First-principles data

At the SevenNet-l3i5 (machine-learned potential) level, CoTiSi (space group F-43m, no. 216) shows a volume per atom of 14 Å³/atom.
According to SevenNet-0 (machine-learned potential), Mg3LuAl2N3O3 (space group C2/m) has a ΔE_f of -1.9 eV atom⁻¹.